First-principles data

compound & symmetry & theory & result \\
\hline
L12 TiNi3 & - & PET-OMat-S (machine-learned potential) & isotropic shear modulus μ (Hill approximation) 92.43 GPa; VRH Young's modulus 239.2 GPa; single-crystal elastic constant C11 277.6 GPa; single-crystal elastic constant C12 151.9 GPa; single-crystal elastic constant C44 119.7 GPa; ν_H 0.294 \\
tetragonal LaY2In3 & #123 & PET-OMat-S (machine-learned potential) & isotropic shear modulus μ (Hill approximation) 17.49 GPa; VRH Young's modulus 47.37 GPa; single-crystal elastic constant C11 57.50 GPa; single-crystal elastic constant C12 52.91 GPa; single-crystal elastic constant C13 50.96 GPa; single-crystal elastic constant C33 64.44 GPa \\
CuPt-ordered GaP0.5As0.5 & - & r²SCAN & isotropic shear modulus μ (Hill approximation) 52.98 GPa; VRH Young's modulus 130.4 GPa; single-crystal elastic constant C11 160.7 GPa; single-crystal elastic constant C12 45.56 GPa; single-crystal elastic constant C13 36.30 GPa \\
Be2MgHgSe4 & I-4 & PET-OMat-S (machine-learned potential) & isotropic shear modulus μ (Hill approximation) 28.27 GPa; VRH Young's modulus 72.75 GPa; single-crystal elastic constant C11 87.66 GPa; single-crystal elastic constant C12 45.28 GPa; single-crystal elastic constant C13 43.80 GPa; single-crystal elastic constant C33 72.61 GPa \\
tetragonal CaMgZn2Al & #119 & MACE-MPA-0 (machine-learned potential) & isotropic shear modulus μ (Hill approximation) 23.11 GPa; VRH Young's modulus 59.84 GPa; single-crystal elastic constant C11 63.29 GPa; single-crystal elastic constant C12 39.07 GPa; single-crystal elastic constant C13 38.53 GPa; single-crystal elastic constant C33 80.64 GPa \\
orthorhombic RuWO5 & #38 & MACE-MPA-0 (machine-learned potential) & isotropic shear modulus μ (Hill approximation) 66.30 GPa; VRH Young's modulus 174.9 GPa; ν_H 0.319; polycrystalline longitudinal sound velocity 6.269 km s⁻¹; speed of sound (shear waves, polycrystal) 3.229 km s⁻¹; Debye temperature derived from elastic moduli 450.9 K \\
tetragonal CdP2 & #98 & PET-OMAD-S (machine-learned potential) & isotropic shear modulus μ (Hill approximation) 26.88 GPa; VRH Young's modulus 68.61 GPa; single-crystal elastic constant C11 60.61 GPa; single-crystal elastic constant C12 41.03 GPa; single-crystal elastic constant C13 41.23 GPa; single-crystal elastic constant C33 106.3 GPa \\
tetragonal YRu2Ga2C & #123 & SevenNet-0 (machine-learned potential) & isotropic shear modulus μ (Hill approximation) 48.48 GPa; VRH Young's modulus 132.2 GPa; single-crystal elastic constant C11 280.0 GPa; single-crystal elastic constant C12 102.5 GPa; single-crystal elastic constant C13 121.5 GPa; single-crystal elastic constant C33 211.2 GPa \\
orthorhombic Ca2PtO4 & #55 & vdW-DF-cx & isotropic shear modulus μ (Hill approximation) 62.01 GPa; VRH Young's modulus 160.0 GPa; ν_H 0.290; polycrystalline longitudinal sound velocity 5.707 km s⁻¹; speed of sound (shear waves, polycrystal) 3.105 km s⁻¹ \\
tetragonal ordered Cd0.5Hg0.25Zn0.25Se & #115 & Stillinger-Weber (force field) & isotropic shear modulus μ (Hill approximation) 26.76 GPa; VRH Young's modulus 69.25 GPa; single-crystal elastic constant C11 98.62 GPa; single-crystal elastic constant C12 30.74 GPa; single-crystal elastic constant C13 40.47 GPa; single-crystal elastic constant C33 82.97 GPa \\
TiSi3O8 & Cmmm & r²SCAN & isotropic shear modulus μ (Hill approximation) 186.4 GPa; VRH Young's modulus 460.0 GPa; ν_H 0.234; polycrystalline longitudinal sound velocity 11.22 km s⁻¹; speed of sound (shear waves, polycrystal) 6.614 km s⁻¹ \\
NiPtSb2 & P-3m1 & SevenNet-0 (machine-learned potential) & isotropic shear modulus μ (Hill approximation) 9.97 GPa; VRH Young's modulus 29.11 GPa; single-crystal elastic constant C11 134.0 GPa; single-crystal elastic constant C12 121.3 GPa; single-crystal elastic constant C13 104.3 GPa; single-crystal elastic constant C33 188.1 GPa \\
trigonal In3Al3PAs5 & #156 & MACE-MPA-0 (machine-learned potential) & isotropic shear modulus μ (Hill approximation) 27.85 GPa; VRH Young's modulus 73.03 GPa; single-crystal elastic constant C11 104.4 GPa; single-crystal elastic constant C12 53.11 GPa; single-crystal elastic constant C13 34.56 GPa; single-crystal elastic constant C33 127.4 GPa \\
CaCdAg4 & F-43m & MACE-MPA-0 (machine-learned potential) & isotropic shear modulus μ (Hill approximation) 21.55 GPa; VRH Young's modulus 57.54 GPa; single-crystal elastic constant C11 77.52 GPa; single-crystal elastic constant C12 48.25 GPa; single-crystal elastic constant C44 27.94 GPa; ν_H 0.335 \\
cubic LaSn3P4 & #221 & PET-OMAD-S (machine-learned potential) & isotropic shear modulus μ (Hill approximation) 21.49 GPa; VRH Young's modulus 58.39 GPa; maximum zone-centre phonon frequency ω_max of the modelled cell 288.9 cm-1; ν_H 0.358; polycrystalline longitudinal sound velocity 4.180 km s⁻¹; speed of sound (shear waves, polycrystal) 1.964 km s⁻¹ \\
Ti2PdN & P63/mmc & PET-MAD-S 1.6 (machine-learned potential) & isotropic shear modulus μ (Hill approximation) 73.19 GPa; VRH Young's modulus 194.4 GPa; single-crystal elastic constant C11 306.6 GPa; single-crystal elastic constant C12 112.3 GPa; single-crystal elastic constant C13 131.6 GPa; single-crystal elastic constant C33 332.9 GPa \\
orthorhombic InAl2P2As & #44 & r²SCAN & isotropic shear modulus μ (Hill approximation) 43.37 GPa; VRH Young's modulus 109.9 GPa; ν_H 0.267; calculated Vickers hardness (empirical relation) 6.549 GPa; polycrystalline longitudinal sound velocity 6.068 km s⁻¹ \\
monoclinic BaPbMgO2Br2 & #8 & SevenNet-l3i5 (machine-learned potential) & isotropic shear modulus μ (Hill approximation) 14.90 GPa; VRH Young's modulus 38.14 GPa; ν_H 0.280; polycrystalline longitudinal sound velocity 3.006 km s⁻¹; speed of sound (shear waves, polycrystal) 1.662 km s⁻¹; Debye temperature derived from elastic moduli 189.4 K \\
LuBiO4 & C2/c & SevenNet-l3i5 (machine-learned potential) & isotropic shear modulus μ (Hill approximation) 50.53 GPa; VRH Young's modulus 132.1 GPa; ν_H 0.307; polycrystalline longitudinal sound velocity 4.364 km s⁻¹; speed of sound (shear waves, polycrystal) 2.304 km s⁻¹; Debye temperature derived from elastic moduli 325.9 K \\
Cs2Li2TiTe4 & C222 & MACE-MPA-0 (machine-learned potential) & isotropic shear modulus μ (Hill approximation) 8.41 GPa; VRH Young's modulus 21.26 GPa; ν_H 0.264; polycrystalline longitudinal sound velocity 2.554 km s⁻¹; speed of sound (shear waves, polycrystal) 1.447 km s⁻¹; Debye temperature derived from elastic moduli 141.9 K \\
tetragonal Mo2NbSb & #131 & PET-MAD-S 1.6 (machine-learned potential) & isotropic shear modulus μ (Hill approximation) 105.0 GPa; VRH Young's modulus 266.3 GPa; single-crystal elastic constant C11 380.2 GPa; single-crystal elastic constant C12 98.08 GPa; single-crystal elastic constant C13 106.0 GPa; single-crystal elastic constant C33 340.8 GPa \\
orthorhombic Ba2SrO3 & #71 & GGA-PBEsol & isotropic shear modulus μ (Hill approximation) 42.34 GPa; VRH Young's modulus 108.2 GPa; ν_H 0.278; polycrystalline longitudinal sound velocity 4.850 km s⁻¹; speed of sound (shear waves, polycrystal) 2.689 km s⁻¹ \\
hexagonal ordered ScTe0.5Se0.5 & #187 & PET-OMat-S (machine-learned potential) & isotropic shear modulus μ (Hill approximation) 34.24 GPa; VRH Young's modulus 87.97 GPa; energy relative to the P63/mmc phase 50.59 meV per atom; ν_H 0.284; polycrystalline longitudinal sound velocity 4.631 km s⁻¹; speed of sound (shear waves, polycrystal) 2.542 km s⁻¹ \\
orthorhombic In2Ga3BP6 & #25 & GFN1-xTB (tight binding) & isotropic shear modulus μ (Hill approximation) 35.24 GPa; VRH Young's modulus 92.45 GPa; ν_H 0.312; calculated Vickers hardness (empirical relation) 5.321 GPa; polycrystalline longitudinal sound velocity 5.629 km s⁻¹; speed of sound (shear waves, polycrystal) 2.944 km s⁻¹ \\
rhombohedral Li3TaSSe3 & #160 & GGA-PBEsol & isotropic shear modulus μ (Hill approximation) 5.69 GPa; VRH Young's modulus 14.42 GPa; single-crystal elastic constant C11 17.18 GPa; single-crystal elastic constant C12 4.72 GPa; single-crystal elastic constant C13 8.59 GPa \\
rhombohedral LaPdCuGa & #160 & MACE-MPA-0 (machine-learned potential) & isotropic shear modulus μ (Hill approximation) 26.05 GPa; VRH Young's modulus 69.13 GPa; single-crystal elastic constant C11 116.6 GPa; single-crystal elastic constant C12 51.27 GPa; single-crystal elastic constant C13 45.60 GPa; single-crystal elastic constant C33 88.00 GPa \\
tetragonal ordered In0.5Al0.5Te & #140 & GGA-PBEsol & isotropic shear modulus μ (Hill approximation) 18.58 GPa; VRH Young's modulus 45.76 GPa; ν_H 0.232; polycrystalline longitudinal sound velocity 3.057 km s⁻¹; speed of sound (shear waves, polycrystal) 1.806 km s⁻¹; Debye temperature derived from elastic moduli 194.0 K \\
tetragonal B3N2P & #119 & GGA-PBEsol & isotropic shear modulus μ (Hill approximation) 253.2 GPa; VRH Young's modulus 581.1 GPa; single-crystal elastic constant C11 614.1 GPa; single-crystal elastic constant C12 51.86 GPa; single-crystal elastic constant C13 144.3 GPa \\
rhombohedral ordered Cd0.8Mg0.2Te & #160 & PET-MAD-S 1.6+D3(BJ) (machine-learned potential) & isotropic shear modulus μ (Hill approximation) 11.12 GPa; VRH Young's modulus 30.49 GPa; single-crystal elastic constant C11 58.23 GPa; single-crystal elastic constant C12 31.24 GPa; single-crystal elastic constant C13 28.44 GPa; single-crystal elastic constant C33 60.32 GPa \\
tetragonal PbSiS4 & #82 & PET-OMAD-S (machine-learned potential) & isotropic shear modulus μ (Hill approximation) 10.15 GPa; VRH Young's modulus 24.81 GPa; single-crystal elastic constant C11 28.41 GPa; single-crystal elastic constant C12 -2.09 GPa; single-crystal elastic constant C13 16.98 GPa; single-crystal elastic constant C33 36.87 GPa \\
orthorhombic ordered Mg1.5Zn0.5Cu & #65 & PET-OMat-S (machine-learned potential) & isotropic shear modulus μ (Hill approximation) 29.51 GPa; VRH Young's modulus 76.47 GPa; ν_H 0.296; polycrystalline longitudinal sound velocity 4.733 km s⁻¹; speed of sound (shear waves, polycrystal) 2.550 km s⁻¹; Debye temperature derived from elastic moduli 335.1 K \\
cubic ordered SrBr1.75Cl0.25 & #215 & PET-OMAD-S (machine-learned potential) & isotropic shear modulus μ (Hill approximation) 10.30 GPa; VRH Young's modulus 27.90 GPa; maximum zone-centre phonon frequency ω_max of the modelled cell 139.5 cm-1; alloy formation enthalpy from the Fm-3m parent compounds SrCl2 and SrBr2 5.844 meV per atom; ν_H 0.354; polycrystalline longitudinal sound velocity 3.332 km s⁻¹ \\